At the transition-state theory on r2SCAN+rVV10 level, the reaction MoO2Cl2 → MoOCl2* + O* at a full inhibitor layer of methanethiol (bound by MeSH → CH3S* + ½ H2; 7.8 per nm²) on bare (110) face of molybdenum (1.54 nm² supercell, gas pressure 10 Pa) (remark: not checked against measurements; from a constrained structure, not a true saddle; the adsorbed precursor is ionized, so this holds only at about one per cell; the product can fall back, so it assumes a further step that takes 1 s; the top may be a constrained point on the way into the layer; with estimated vibrations) shows a log10 of the net rate per site in s⁻¹, ignoring competing reactions (250 °C) of 2.7, a log10 of the net rate per site in s⁻¹, ignoring competing reactions (400 °C) of -0.2 and a log10 of the net rate per site in s⁻¹, ignoring competing reactions (550 °C) of -2.7.
According to r2SCAN+SOC, In5Bi3 [I4/mcm] (geometry optimized at the r²SCAN level) (remark: without dispersion, so weakly bound layers or chains may lie too far apart) has a mean Fermi velocity of 4.60 ×10⁵ m/s.
According to r2SCAN+rVV10, monoclinic (P21/c) Hf0.5Zr0.5O2 with Al on 12.5% and Ti on 6.25% of cation sites and compensating vacancies on 3.12% of O sites (cell and ions relaxed to zero stress, single Hf13Zr13Al4Ti2O62 SQS cell) has a density of 7.251 g/cm³ and an effective polar phonon frequency of 346 cm-1.
At the PBE0-D3(BJ)//ωB97X-D3(BJ) level, H atom elimination from WH2 upon gas-phase electron capture to leave the WH⁻ anion (remark: not checked against measurements) shows a thermochemical threshold energy at 0 K of 2.01 eV.
At the RPBE on rescaled r2SCAN geometries level, N trapped at a vacancy of Si in Pd2Si [P-62m] (the lowest of the inequivalent Si sites, N next to 1 Si and 3 Pd, host Si displaced off the lattice sites, including the vacancy's formation, N taken from N2 gas, removed Si referred to the pure element) (remark: not checked against measurements; the whole cell distorts, so it may depend much on the cell's size) shows a solution energy (without zero-point energy) of 3.89 eV and a solution energy (with zero-point energy from r2SCAN) of 3.89 eV.
At the DFT (LDA) level, rutile TiO2 with 1 Ti replaced by La and 1 by Sb in a supercell of 8 formula units (most stable of the configurations tested, unstressed C2 structure, axes as in ideal rutile with a ≤ b) (remark: the same calculation in r2SCAN+rVV10 missed its lab check; the rutile cell is partly reconstructed; functionals give different forms of the rutile cell; the cell is polar, so this may be a frozen ferroelectric's response; undoped rutile TiO2 comes out much too soft) shows a soft-mode frequency along a of 244 cm-1, a soft-mode frequency along b of 244 cm-1, a soft-mode frequency along c of 53 cm-1, a soft-mode share of the ionic permittivity along a of 0.24, a soft-mode share of the ionic permittivity along b of 0.24 and a soft-mode share of the ionic permittivity along c of 0.41.
At the hybrid DFT (HSE06) level, the point defect Bi_Ge in α-GeTe [R3m] (chemical potentials referenced to the elemental phases) (remark: not checked against measurements) shows a formation energy with Fermi level in mid gap of 0.27 eV, a most stable charge with Fermi level in mid gap of 1 e and a formation energy with Fermi level at valence band top (charge +1) of -0.10 eV.
At the r2SCAN ΔSCF on r2SCAN+rVV10 geometries level, a surface Hf atom (bonded to 7 O, and to F of the adsorbate; 3.7 Å below the adsorbate-free surface's top heavy atom) beside intact adsorbed ClF3 on amorphous HfO2 with 6.7 OH groups/nm² (at a coverage of 0.84/nm²) (remark: its lab check passed, but had no case like this; one small patch, and a learned potential made the glass; its calibration, in a metal, may not carry over; at best metastable, as a reacted form is lower; less sure for a transition metal in a compound) shows a core-level Hf 4f7/2 binding energy (from the vacuum level of the adsorbate-free surface, calibrated to one measured line) of 21.10 eV.
According to hybrid DFT (HSE06), wurtzite Al0.75Sc0.25N with Zn on 8.33% of the cation sites and Si on 8.33% of the cation sites (stress-free, one quasi-random Al28Sc12Si4Zn4N48 cell, single domain) (remark: not checked against measurements) has a piezoelectric constant e33 of 2.13 C/m², a piezoelectric constant e31 of -0.67 C/m², a piezoelectric constant e15 of -0.29 C/m² and a piezoelectric constant e31,f of a clamped film of -1.73 C/m².
At the scalar-relativistic ωB97M-V level, the isolated neutral Bi–Bi diatomic system (lowest state found, classical two-body scattering using the repulsive portion of V(R), COM collision energy) (remark: not checked against measurements) shows a momentum-transfer cross section (at 100 eV) of 6.56 Å², a momentum-transfer cross section (at 300 eV) of 4.39 Å², a momentum-transfer cross section (at 1000 eV) of 2.62 Å² and a momentum-transfer cross section (at 3000 eV) of 1.49 Å².
At the r2SCAN+rVV10 level, the etch reaction CuCl2(s) + Hhfac(g) → CuCl(hfac)(g) + HCl(g) of bulk crystalline CuCl2 [C2/m] shows an overall reaction energy per atom removed of 1.62 eV.
According to r2SCAN-D4//ωB97X-D3(BJ), the gas-phase reaction CH3C(O)OH + Si(NH2)4 → NH3 + Si(NH2)3(OC(O)(CH3)) (second reactant: a molecular model of an amino group; surface modeled: silicon nitride) (remark: not checked against measurements) has a reaction enthalpy at 298 K of -46.6 kJ/mol.
At the r2SCAN-D4//ωB97X-D3(BJ) level, I atom elimination from SiI3 upon gas-phase electron capture to leave the SiI2⁻ anion (remark: not checked against measurements) shows a thermochemical threshold energy at 0 K of -0.10 eV.
At the r2SCAN+rVV10 on rescaled r2SCAN geometries level, diffusion of interstitial H in TiSi2 [Cmcm] (remark: not checked against measurements) shows a migration barrier for diffusion in three dimensions (without zero-point energy) of 0.82 eV and a migration barrier for diffusion in three dimensions (with zero-point energy from r2SCAN) of 0.78 eV.
At the ωB97M-V//r2SCAN+rVV10 level, the ligand transfer F* + AlCl(CH3)2 → CH3* + AlFCl(CH3), which hands CH3 to a top Ga atom (originally bonded to 5 F) on GaF3(01-12) at its fivefold site (simulation cell with a 2.01 nm² cross-section parallel to the surface) (remark: r2SCAN+rVV10 missed its lab check on barriers) shows an activation barrier (from the adsorbed state) of 0.39 eV, a transition-state energy (relative to the separated reactants) of -1.88 eV, a reverse barrier (from the adsorbed products) of 0.86 eV and an overall barrier (largest rise from any state to a later one, desorption included) of 2.31 eV.
According to hybrid DFT (HSE06), the C_Si–V_Si center in diamond cubic Si (charge -1, spin 1/2, about Cs symmetry, nucleus: Si with 3 Si at 2.37 to 2.49 Å, 3.66 Å from the atom with the most spin, mean of 2 alike) (remark: the isotropic part lacks core polarization) has a principal ²⁹Si hyperfine value (smallest in size) of -29.0 MHz, a principal ²⁹Si hyperfine value (middle in size) of -30.6 MHz and a principal ²⁹Si hyperfine value (largest in size) of -35.8 MHz.
According to DFT (LDA), polar o-phase HfO2 with Zr replacing 75% of the cations plane by plane, in adjacent cation planes normal to its a axis (zero stress, Zr24Hf8O64 supercell, homogeneous polarization switching via the tetragonal phase) (remark: the same calculation in r2SCAN+rVV10 missed its lab check; real films switch at far lower fields) has an intrinsic coercive field from the path's steepest slope (forward) of 12.8 MV/cm and an intrinsic coercive field from the path's steepest slope (backward) of 12.8 MV/cm.
According to r2SCAN+rVV10, the band of the bend of GeH bonded to three Ge (4 modes per cell) at the reacting site after the step Ge-H* + MoO2Cl2 → Ge-MoO2Cl* + HCl on H-terminated Ge(100)-(2×1) (one H per dimer atom) (cell covering 1.3 square nanometres) (remark: the product may have lower forms) has a harmonic wavenumber (intensity-weighted mean) of 552 cm-1 and a harmonic wavenumber with D in place of H of 394 cm-1.
According to CCSD(T)//ωB97X-D3(BJ), the gas-phase dissociative electron attachment e⁻ + MoO2(OEt) → MoO2⁻ + OEt (remark: not checked against measurements; some of this molecule's thresholds have a large triples correction; a structure keeps a stray imaginary mode) has a thermochemical threshold energy at 0 K of 2.53 eV.
According to ωB97M-V without VV10//ωB97X-D3(BJ), gaseous NiCl2(SMe2) (name: dichloro(dimethyl sulfide)nickel) has a dipole moment of 5.56 D.
At the DFT (r2SCAN) level, a Zn atom (neighbours O at 1.91, 1.91 and 2.10 Å; nearest metal Zn at 2.77 Å; 2.08 Å from the defect) with the most spin in its sphere at an O vacancy (charge +1; the missing O was bonded to 4 Zn; nearest metals Zn at 1.8 Å, Zn at 2.0 Å, Zn at 2.1 Å, Ga at 2.9 Å and Zn at 3.0 Å) in amorphous gallium-zinc oxide (1:2 Ga:Zn) (remark: a learned potential made the glass; this form is never the stable one in HSE06) shows a net s spin on the atom (in its PAW sphere) of 0.041 electrons, a net p spin on the atom (in its PAW sphere) of 0.047 electrons and a net d spin on the atom (in its PAW sphere) of 0.006 electrons.
At the ωB97M-V/SMD//B3LYP-D4 level, the aqueous cleavage of the In-O bond of In(OH)2(H2O)-OSi(OH)3 (a cluster model of a silicate of In) by HF (3 further explicit waters, etchant at 1 mol/L, a path on which the metal first binds the new group) (remark: this method missed its lab check; includes the metal's uptake of water; the metal may hold too few waters; forms with a further bridge, which can be much lower, were left out) shows an electronic energy of the product complex relative to the separated reactants of -111.4 kJ/mol.
At the DFT (r2SCAN) level, the Mg_Ga–Sc_Ga center in wurtzite GaN [P63mc] (charge -1, Cs symmetry, atom: the defect's Mg, with 4 N as neighbours) shows an on-site force constant (stiffest axis, with all other atoms held) of 14.2 eV/Å², an on-site force constant (middle axis, with all other atoms held) of 14.1 eV/Å² and an on-site force constant (softest axis, with all other atoms held) of 13.4 eV/Å².
According to transition-state theory on r2SCAN+rVV10, the reaction C2H3O2* + H2O → AcOH + OH* at a full inhibitor layer of acetic acid (bound by AcOH → C2H3O2* + ½ H2; 7.6 per nm²) on bare (0001) face of ruthenium (1.57 nm² supercell, gas pressure 10 Pa) (remark: this method missed its lab check on layers' densities and losses; includes a rearrangement of the surface) has a Arrhenius activation energy of the reaction from the adsorbed state (250 °C) of 1.24 eV, a log10 of the prefactor of the reaction from the adsorbed state in s⁻¹ (250 °C) of 13.7 and a log10 of the rate constant of the reaction from the adsorbed state in s⁻¹ (250 °C) of 1.8.
At the rev-vdW-DF2 level, the reaction cyclo[C(CH2CH3)CH2CH2CHCH]* → EtCpH* + H* on Si-terminated IrSi(011) (axes b < a < c) (EtCpH: 1-ethylcyclopentadiene) (remark: not checked against measurements) shows a reaction energy (each species adsorbed separately) of 0.04 eV.
According to detailed balance with unit sticking on rev-vdW-DF2, CoF2 adsorbed on Co/Si-terminated CoSi(100) (remark: this method missed its lab check on binding energies; some starts fell apart, so it may be short-lived) has a log10 of the desorption rate constant in s⁻¹ (200 °C) of -15.1, a log10 of the desorption rate constant in s⁻¹ (300 °C) of -9.4 and a log10 of the desorption rate constant in s⁻¹ (400 °C) of -5.5.
According to ωB97M-V//r2SCAN+rVV10, Mo(CO)6 adsorbed on a full inhibitor layer of HCOOH (bound by HCOOH + OH* → CHO2* + H2O; 4.1 per nm²), less one molecule per cell, on amorphous SiO2 with 4.1 OH/nm² (cell footprint 1.45 nm²) (remark: not checked against measurements; one patch of a glass that a learned potential made; the slab has a lower form) has a molecular adsorption energy (negative if bound) of -0.96 eV.
According to r2SCAN-D4/SMD//B3LYP-D4, the reaction HF + Ge(GeH3)3(SiH2OH) → SiH2F(OH) + GeH(GeH3)3 in aqueous solution (undissociated solutes at 1 mol L⁻¹ in pure water, no explicit solvent molecules) (remark: checked against only a few measurements; the continuum hydrates HF too weakly) has a Gibbs energy of reaction at 25 °C of -119.7 kJ/mol.
At the optB88-vdW//rev-vdW-DF2 level, the decomposition of adsorbed SiHBr3 to adsorbed SiBr3 and adsorbed H on silicon-terminated TiSi(210) (indexed with b < c < a) (remark: not checked against measurements) shows a reaction energy (each species adsorbed separately) of -0.43 eV.
According to LAK on r2SCAN geometries, an H atom (neighbours Zn at 1.86 Å (which has 3 O), In at 1.93 Å (5 O), In at 2.23 Å (5 O); nearest O at 2.35 and 2.56 Å) at an O vacancy holding one H (charge 0; as H on metal; the missing O was bonded to 2 In and 2 Zn; nearest metals Zn at 1.9 Å, In at 2.1 Å, In at 2.3 Å, Zn at 2.4 Å and Ga at 2.7 Å) in amorphous mixed oxide of indium, gallium and zinc in the atomic proportions 2:1:2 (remark: a learned potential made the glass; it may ionize in a larger cell; this form is never the stable one in HSE06) has a net s spin on the atom (in its PAW sphere) of -0.001 electrons.
At the scalar-relativistic r2SCAN level, an isolated neutral Na–Se atom pair (most stable electronic state found within the spin-unrestricted approach) shows an expectation value of S² (0.2 Å apart) of 3.75, an expectation value of S² (0.25 Å apart) of 0.75, an expectation value of S² (0.3 Å apart) of 0.75, an expectation value of S² (0.35 Å apart) of 0.75, an expectation value of S² (0.4 Å apart) of 0.76 and an expectation value of S² (0.45 Å apart) of 0.76.
At the DFT (r2SCAN) level, D022 Al3Ti(112) with a flat, clean surface (primitive surface cell) (remark: not checked against measurements) shows a fraction of electrons reflected into another band of 0.21.